When imiterite (Ag2HgS2) is calculated with r2SCAN+rVV10, harmonic, the RMS displacement of Ag along one axis at 298 K (r2SCAN+rVV10) is 0.1807 Å.